Q: What does HISS give for Po₃RbScZn (space group Cmcm, orthorhombic)?
A: The theoretical band gap by HISS is 1.61 eV and the theoretical excess of the least direct gap over the band gap by HISS is 0.00 eV.